First-principles data

crystal	space group	system	theory	remark	result
monoclinic zirconium(IV) oxide	-	F_{i}-F_{O} complex, charge -1, spin 1/2, on the O site with 3 Zr at a mean 2.09 Å, about C1 symmetry, nucleus: Zr with 6 O at 2.03 to 2.30 Å and 1 F at 2.34 Å, 3.42 Å from the atom with the most spin	r²SCAN on HSE06 geometries	hardly checked against measurements for such a metal; much of the isotropic part may be the PAW potential's error; the isotropic part is numerically unsure by about 3 MHz; the orbital term is left out, and may be large; the isotropic part lacks core polarization; in a test radical the isotropic part was over 25% off the all-electron value	⁹¹Zr isotropic hyperfine coupling constant 8.77 MHz
the reaction CH3OH* → CH3O* + H* on Si/Ti-terminated Ti5Si3(0001)	-	-	harmonic transition-state theory on RPBE//rev-vdW-DF2	the program warned about an electronic state; the saddle is mainly another motion than the bond's breaking	base-10 logarithm of the forward reaction rate constant in s⁻¹ at 200 °C 9.4; base-10 logarithm of the forward reaction rate constant in s⁻¹ at 300 °C 9.9; base-10 logarithm of the forward reaction rate constant in s⁻¹ at 400 °C 10.3; log10 of the reverse rate constant in s⁻¹ at 300 °C, per site at unit coverages -11.9; reactive sticking coefficient at 300 °C (log10) -2.2
amorphous 3:2:1 indium-gallium-zinc oxide	-	Zn atom (bonded to 4 O; 3.03 Å from the defect) at an O vacancy holding one H (charge -1; as H on metal; the missing O was bonded to 2 In, 1 Ga and 1 Zn; nearest metals Ga at 1.6 Å, In at 2.1 Å, In at 2.2 Å, Zn at 2.9 Å and Zn at 3.0 Å)	DFT-r2SCAN	such values missed their lab check; a learned potential made the glass; it may ionize in a larger cell; metals trap two of the electrons, and in HSE06 such forms are almost never as stable as charge +1	⁶⁷Zn NMR quadrupolar coupling parameter C_Q 29.9 MHz; EFG asymmetry parameter η 0.58
hydrogen interstitial (H_i) in amorphous In-Mg oxide with In:Mg = 5:1	-	sample-averaged, E_F = CBM, ½H2 reference	DFT-r2SCAN	a learned potential made the glass; the activation energy is too high, to judge by measurements on In-Ga-Zn oxides	formation energy of the most stable site plus percolation barrier for migration, charge +1 -0.22 eV
Al8SbAs7	F-43m	C_{Al}, ordered alloy, 16e Wyckoff site, As3Sb1 coordination, average bond length 2.49 Å, chemical potentials of the pure elements	r²SCAN with HSE06 band edges	not checked against measurements	defect formation energy at mid-gap 4.80 eV; thermodynamically stable charge state at E_F = E_VBM + E_g/2 1 e
substrate-free HfO2 film with a thickness of 2 cation layers, cut parallel to the (111) plane of the polar Pca21 crystal	-	top and bottom surfaces each losing 4 O per 45 Å² cell and gaining 2 F per O lost, polar direction c	r²SCAN on r²SCAN+rVV10 geometries	not checked against measurements; it may have no barrier to the lower form; only metastable	vacuum level of the positively polarized surface relative to the negatively polarized surface -0.41 eV
F-43m SiGe containing 7.3×10²⁰ cm⁻³ of Cd_Ge defects (3.12% of Ge sites)	-	neutral dopants arranged periodically in an ordered alloy, fixed undoped r2SCAN cell, without spin-orbit interaction	DFT-r2SCAN	not checked against measurements	shift of the lowest VBM sublevel (doped − undoped) -0.551 eV; spectral weight w of the lowest-lying state split from the VB edge 26 %; valence band edge shift due to doping (second split component from the bottom) 0.348 eV; SW of the 2nd-lowest VBM sublevel 72 %
P42/nmc-phase Hf0.5Zr0.5O2 whose cation sites are 18.8% Eu and whose O sites are 4.69% vacant, the vacancies compensating the dopant	-	zero stress, one Hf13Zr13Eu6O61 special quasirandom structure (SQS)	HSE06 on r²SCAN+rVV10 geometries	not checked against measurements; the tetragonal cell is distorted, and is tetragonal only on average; nearer to cubic than to tetragonal; 4f levels left out	calculated band gap E_g (counting any defect levels) 5.56 eV
β-Si3N4(0001) slab terminated by 6.0 NH2 and 6.0 NH per square nanometer of surface	-	surface N atom (bonded to H and Si, and to Si of the adsorbate; donating an H bond to N; level with the adsorbate-free surface's top heavy atom) beside the adsorbed product of the step N-Si(SiCl3)Cl2* + N2H4 → N-Si(SiCl3)Cl(NHNH2)* + HCl (earlier: Si2Cl6 binds at N-H and loses Cl as HCl; SiCl3 = trichlorosilyl), adsorbate coverage of 0.67 per nm²	PBEsol ΔSCF on r²SCAN+rVV10 geometries	its lab check passed, but had no case like this; the product may have lower forms	E_B(N 1s) (adsorbate-free surface E_vac = 0, calibrated to one experimental line) 401.66 eV; N 1s relative binding energy (substrate line set to zero) 1.11 eV
SiO2 on (110) silicon	-	O atom (bonded to 2 Si at 1.60 to 1.65 Å with an angle of 159°; 2.9 Å from the defect's centre; 0.4 Å into the amorphous SiO2 from the interface) at interstitial H (charge -1; 1.1 Å into the amorphous SiO2 from the interface) in a stack	PBEsol ΔSCF on HSE06 geometries	atoms' shifts narrowly missed their lab check; one small model of the interface	O 1s binding energy shift with respect to the same atom without the defect -0.45 eV; contribution of initial-state effects to the oxygen 1s XPS shift compared with the same atom without the defect -0.43 eV; final-state term of ΔE_B(O 1s) relative to the same atom in the defect-free model -0.02 eV
OH⁻-induced splitting of the Si–N bond of the water-solvated silicon nitride cluster Si(NH2)2F-NHSiH3	-	6 extra explicit H2O, [etchant] = 1 M, associative pathway	B3LYP-D4/C-PCM	this method missed its lab check; ωB97M-V's Si-N barriers are far below those from measured etch rates	Gibbs energy change at 25 °C on going from the structure at the foot of the ωB97M-V barrier to the one at its top 49.7 kJ/mol
gaseous Rh(CH3CH(CH3)O)F5	-	-	PW6B95-D3(BJ)//ωB97X-D3(BJ)	spin-contaminated; a ground state's spin is unsure; a species has a lower, rearranged form	energy of the quartet relative to the doublet -0.2 kJ/mol
Si (elemental silicon)	P63/mmc	hexagonal-diamond structure, in tension along [2-1-10], other stresses relaxed	DFT-r2SCAN	-	transverse strain perpendicular to the loading direction and to [0001] at 26.2% tensile strain -11.5 %
the gas-phase addition Nb((CH3)3CN)(N(CH3)2)3 + HI → Nb((CH3)3CNH)(N(CH3)2)3I	-	-	ωB97X-D3(BJ)	-	Hirshfeld charge at the Nb center of the product 0.80 e
hydroxylated α-cristobalite SiO2(101) (single silanols, 4.9 OH/nm²)	-	band of the O-H stretch of hydrogen-bonded OH bonded to Si (mixed with the antisymmetric C-H stretch of CH3 bonded to N; C-H stretch of CH3 bonded to N; the lower in wavenumber of 2 such; one mode per cell) at the reacting site after the step O-H* + Mo(NMe2)4 → O-Mo(NMe2)3* + HNMe2, supercell cross-section 1.6 nm²	DFT-PBEsol	the product may have lower forms	average length of the stretching bonds 1.037 Å
4H-carborundum	P63mc	Ru_{Si}, 4H polytype, charge +1, spin 1/2, on the hexagonal site of Si, about C1 symmetry, nucleus: Si with 4 C at 1.88 to 1.91 Å, 3.11 Å from the atom with the most spin	DFT-HSE06	sensitive to the k-mesh	Voronoi spin population of the atom 0.018 electrons; spin-up minus spin-down s occupation in the atom's PAW sphere 0.003 electrons; p-projected spin magnetization within the atom's PAW sphere 0.012 electrons; d-orbital spin population in the atom's PAW sphere 0.001 electrons
dissociation of adsorbed CH3CH2OH into adsorbed CH3CHOH and H on CO-precovered Ru(0001) (9.8 CO per nm²)	-	cell cross-section 1.02 nm^2	RPBE//rev-vdW-DF2	not checked against measurements; includes a transfer of charge that depends on the cell, and is probably overstated	reaction energy with each species adsorbed separately -0.03 eV
AlSb (aluminium antimonide)	-	I_{Sb}	r²SCAN+rVV10 with HSE06 band edges	such peaks were too low in GaN	emission maximum assuming radiative hole capture by a center of charge 0 0.95 eV
hydroxylated cubic bixbyite In2O3(111) (3.4 bridging OH/nm²)	-	F atom (in F5Mo; bonded to Mo, and to In of the surface) of reacted MoF6 (split into F5MoO (with O from the slab, on In) and F (on In)), adsorbate coverage of 0.56 per nm²	r²SCAN+rVV10	other products may be lower	F–Mo bond length 2.12 Å; r(F_ads–In_surf) 2.11 Å; height along the surface normal, measured from the adsorbate-free slab's topmost heavy atom 0.4 Å
non-crystalline SiO2 with 1 mol of OH per 6 mol of Si (simulation cell Si36O75H6)	-	reaction Si-OH + CH3OH → Si-OCH3 + H2O of one molecule with one Si-OH bond, 3 typical bonds, averaged	PBE0-D3(BJ) on r²SCAN+rVV10 geometries	barely checked against measurements; the glass is a bond-switching model; probably about 0.2 eV too low, to judge by coupled cluster on molecules; at some sites a higher saddle may lie on the way	TS energy (relative to the isolated molecule and bare glass) 1.13 eV
hydrogenated amorphous silicon-carbon alloy (a-SiC:H) with 42 at.% H (model composition Si40C44H60)	-	reaction Si-Si + CH3OH → Si-OCH3 + H-Si of one molecule with one Si-Si bond, at one 2.4 Å bond picked for a low transition state and for a low product, with the attacked Si bonded to 3 C and 1 Si, and the leaving Si to 3 C and 1 Si at angles of 96°, 101° and 118° to the bond, at the transition state	r²SCAN+rVV10	the glass is a bond-switching model	Bader charge on the attacked Si atom 2.64 e; Bader effective charge of the departing Si atom 2.25 e; net Bader charge on the reacting molecule's O -1.23 e; net atomic charge of the transferred H from Bader analysis -0.16 e
Ni2Si (dinickel silicide)	Pnma	neutral V_{Ni}, element-rich limits at μ_i = μ_i(pure element) or where a vacancy formation energy reaches zero, other compounds neglected	RPBE on r²SCAN geometries	not checked against measurements	formation energy in the Ni-rich limit 1.13 eV; formation energy in the Si-rich limit 0.36 eV
hydroxylated bixbyite Y2O3(111) surface with a bridging OH density of 3.1 nm⁻²	-	reaction O-H* + YCp3 → O-Y(C5H5)2* + CpH (first ligand exchange), periodic surface cell, 1.94 nm²	ωB97M-V//r²SCAN+rVV10	r2SCAN+rVV10 missed its lab check on barriers; a higher saddle may lie on the way	barrier height referenced to the adsorbed state 1.03 eV; transition-state energy relative to the separated reactants -0.62 eV; ΔE‡_rev (adsorbed products) 0.63 eV; overall barrier height, largest energy difference between any state and a later, higher one, counting desorption 1.03 eV
amorphous 2:3:1 indium-gallium-zinc oxide	-	16 non-hydroxyl O atoms (those within 4 Å of the defect) at interstitial H (charge +1; as a hydroxyl; nearest metals Ga at 2.4 Å, Ga at 2.6 Å, In at 2.7 Å, Ga at 2.8 Å and Ga at 3.0 Å)	DFT-r2SCAN	not checked against measurements; a learned potential made the glass; without the cell's charged background, about 0.2 eV higher per unit of positive charge	mean O 1s ΔBE (initial state, same atoms, defective minus defect-free) -0.01 eV
Al-for-Si substitution at the (114)[1-10] symmetric tilt grain boundary in MoSi2 with the C11b structure	-	preferred segregation site, areal solute density 1/0.81 nm⁻²	DFT-r2SCAN	-	shortest Al-Si distance from the solute 2.35 Å; shortest Al-Mo distance from the solute 2.58 Å; atoms-in-molecules (AIM) charge of the Al solute atom 1.61 e; site volume of the Al solute from Voronoi tessellation 15.6 Å3
aqueous H2O2 with HF oxidizing the Ge-Ge bond of the germanium model cluster Ge(OH)3-GeH3	-	stepwise oxidation mechanism, with 3 additional explicit waters, etchant as a preformed complex at 1 M	LC-ωPBE-D3(BJ)/SMD//B3LYP-D4	this method missed its lab check; the change with temperature is unreliable; B3LYP-D4 and ωB97M-V disagree, so the saddle may be misplaced; ωB97M-V's barriers for Ge and SiGe are far above those from measured etch rates	log10 of the reaction rate per bond in 1/s from the Eyring equation at 80 °C with the preassociated etchant complex at 1 M -13.3
isolated THF adduct YCl3(thf) with one Cl atom split off to give YCl2(thf)	-	thf: tetrahydrofuran	PBE0-D3(BJ)//ωB97X-D3(BJ)	not checked against measurements	bond strength (BDE, 0 K) 5.60 eV
single Y atom adsorbed on Al(100)	-	-	DFT-PBEsol	the same calculation in r2SCAN+rVV10 missed its lab check on barriers	adatom migration barrier for hopping in the most favourable direction 0.440 eV; exchange diffusion barrier with a surface atom 0.311 eV
PtAl2	Fm-3m	Sb on Al's site, rich limits set by the pure elements or spontaneous vacancies, ignoring other compounds	PBEsol on r²SCAN geometries	not checked against measurements	heat of solution of bulk antimony at the Pt-rich limit -0.41 eV; heat of solution of bulk antimony at the Al-rich limit 0.88 eV
tetragonal rutile tin(IV) oxide	-	Bi_{Sn}, minimum-energy configuration at every charge state	DFT-HSE06	the supercell may bias an open shell's anisotropy; not checked against measurements	ΔE^f (q = 0, hydrostatic, ΔV/V_0 = -1.5%) 176 meV; ΔE^f (q = 0, hydrostatic, ΔV/V_0 = +1.5%) -170 meV; formation energy at -2% (001) biaxial strain relative to the unstrained crystal, q = 0 236 meV; formation energy at +2% (001) biaxial strain relative to the unstrained crystal, q = 0 -209 meV; strain-induced shift in formation energy for charge state q = 0, uniaxial stress along [100], ε = -1% 22 meV; strain-induced shift in formation energy for charge state q = 0, uniaxial stress along [100], ε = +1% -24 meV
the reaction Rh(MeCp)(chd)* → Rh(cyclo[C(CH2)CHCHCHCH])(chd)* + H* on Rh(211) precovered with 11.2 H per nm²	-	1.78 nm² cell, chd: 1,3-cyclohexadiene	optB88-vdW//rev-vdW-DF2	the same calculation in rev-vdW-DF2 missed its lab check on clean surfaces' barriers; an adsorbate's ring lies on the surface, and has nearly left its metal; the saddle has no imaginary mode on a rigid slab	activation energy from the adsorbed reactant 0.78 eV
V_GaH_2 near the interface of amorphous Al2O3 on amorphous InGaZnO4	-	within non-crystalline InGaZnO4, 2.2 Å from interface no. 1	HISS	one site in one model; includes a wider rearrangement of the stack; not checked against measurements	passivation energy gain relative to 2 free H atoms (positive = bound), for charge +3 both with and without the added atoms 8.67 eV; passivation energy gain relative to 2 free H atoms (positive = bound), for charge +2 both with and without the added atoms 8.57 eV; passivation energy gain relative to 2 free H atoms (positive = bound), for charge +1 both with and without the added atoms 8.77 eV; passivation energy gain relative to 2 free H atoms (positive = bound), for charge 0 both with and without the added atoms 8.00 eV; total binding energy with respect to 2 isolated H atoms (positive = stable), Fermi level at the middle of the a-InGaZnO4 band gap 8.77 eV